First-principles data

Q: What does HSE06 give for SiO$_2$ (C222$_1$, No. 20) (sheared by +1.2% between the [100] and [010] axes)?
A: The calculated VBM–CBM gap is 7.5 eV.
Measurements on unstrained SiO2 (amorphous, fused silica) find a band gap of 9.0 eV (298 K).

Q: What does PBEsol give for VPd3Au2 (Cmmm) (remark: not the ground state)?
A: The longitudinal sound velocity v$_l$ (polycrystalline) is 4.507 km s⁻¹, the transverse elastic wave velocity in the polycrystal is 2.265 km s⁻¹ and the elastic Debye temperature θ$_D$ is 306.2 K.

Task: estimate the LDA result for Ge2STe (Cm) (+1% biaxial strain in the (001) plane, other dimensions held).
Answer: elastic strain energy 1.501 meV/atom and average in-plane stress (tensile positive) 1.035 GPa

Q: What does rVV10 give for LuAg$_2$ (I4/mmm, No. 139)?
A: The electronic density of states near the Fermi level (within about 0.2 eV) is 0.367 states/eV per atom and the average band velocity magnitude at E$_F$ is 6.557 10⁵ m/s.

Q: What does mBEEF give for Ti$_3$Ge (Cmcm, No. 63)?
A: The mean atomic volume is 16 Å^3/atom.

Task: estimate the PET-OMat-S (machine-learned potential) result for Hf$_3$Ta$_3$Sn$_2$ (R32, No. 155).
Answer: bulk modulus B 118 GPa

Task: estimate the WC result for NbAu (Cmme, No. 67).
Answer: mean atomic volume 17 Å^3/atom

Task: estimate the r²SCAN+D3(BJ) result for K$_2$CaGeO$_4$ (I$\bar{4}$, No. 82).
Answer: static dielectric constant κ 12

Q: What does r²SCAN+SOC give for CaAuZn$_2$Sn (I4mm, No. 107)?
A: The mean atomic volume is 21 Å^3/atom.

Task: estimate the sX-LDA result for K$_2$AgNbO$_4$ (I$\bar{4}$, No. 82).
Answer: calculated VBM–CBM gap 3.8 eV

Task: estimate the r²SCAN+SOC result for Ti7GaN2 (Fm-3m).
Answer: electronic density of states near the Fermi level (within about 0.2 eV) 0.999 states/eV per atom

Q: What does PET-OMat-S (machine-learned potential) give for ordered Ga$_{0.2}$Al$_{0.8}$N (Immm, No. 71)?
A: The lowest zone-center optical phonon frequency (negative if imaginary) is 149.3 cm^-1, the directionally averaged lattice thermal conductivity κ$_L$ at 300 K is 21.26 W/m-K and the direction-averaged lattice contribution to the thermal conductivity at 300 K with every element isotopically pure is 21.36 W/m-K.

Task: estimate the MACE-MPA-0 (machine-learned potential) result for Ti$_2$TaC$_2$ (C2/c, No. 15).
Answer: E$_{form}$ -0.8 eV/atom

Q: What does HSE06 give for Pb2Zn2Se3Te (R3m) (on the lattice of Cd2Zn2Se3Te)?
A: The calculated VBM–CBM gap is 1.0 eV.

Q: What does PBEsol give for BaAg$_3$Pb (I4mm, No. 107)?
A: The electronic density of states near the Fermi level (within about 0.2 eV) is 0.480 states/eV per atom.

Q: What does LDA give for PdCu$_2$Sn$_4$ (R$\bar{3}$m, No. 166)?
A: The electronic density of states near the Fermi level (within about 0.2 eV) is 0.377 states/eV per atom.

Q: What does r2SCAN give for Fr$_2$NaGaCl$_6$ (Fm$\bar{3}$m, No. 225)?
A: The average high-frequency dielectric constant is 2.906, the mean long-wavelength refractive index is 1.705 and the Δn (n$_e$ − n$_o$) is 0.000.

Q: What does Stillinger-Weber (force field) give for CdHgZn$_2$S$_4$ (R3m, No. 160)?
A: The bulk modulus B is 82 GPa.

Task: estimate the PBEsol result for ZnB2SiO6 (R-3, #148).
Answer: shear modulus (VRH average) 94.88 GPa, Hill Young's modulus E$_H$ 244.1 GPa, C11 452.7 GPa, C12 144.1 GPa and C13 88.27 GPa

Task: estimate the PET-OMat-S+D3(BJ) (machine-learned potential) result for Sr$_5$MgN$_2$Sb$_2$ (I4/mmm, No. 139).
Answer: elastic Debye temperature θ$_D$ 335.1 K

Q: What does HSE06 give for CsBrF$_2$ (Pnnm, No. 58) (at 4 GPa)?
A: The calculated minimum direct band gap is 5.178 eV.

Task: estimate the rigid-ion Morse (force field) result for LiNbO3-type ZnTiO$_3$ ([0001] axis strained uniaxially by -3%).
Answer: elastic strain energy 8.527 meV/atom and uniaxial tensile stress (negative in compression) -8.930 GPa

Task: estimate the r²SCAN+rVV10 result for Sn4Se3S (Cm).
Answer: mean atomic volume 26 Å^3/atom

Q: What does HSE06 give for Li4NF (R-3m)?
A: The mean atomic volume is 10 Å^3/atom.